| crystal | space group | theory | result |
|---|---|---|---|
| tetragonal Y2Rh5InGe2 | P4/mbm | r²SCAN | reflectance dip wavelength 400 nm; reflectance at the local minimum of the reflection spectrum 39 % |
| orthorhombic ZrFeIr | Imma | r²SCAN | calculated electronic band gap 0.00 eV |
| HfCoIrIn | F-43m | r²SCAN | calculated electronic band gap 0.00 eV |
| orthorhombic Sc3RuPd2Ge3 | Amm2 | r²SCAN | Sc 3d contribution to N(E_F) in states per eV per Sc atom 0.44; Ru 4d contribution to N(E_F) in states per eV per Ru atom 0.78; Pd 4d contribution to N(E_F) in states per eV per Pd atom 0.33; Ge 4s contribution to N(E_F) in states per eV per Ge atom 0.029; Ge 4p contribution to N(E_F) in states per eV per Ge atom 0.32 |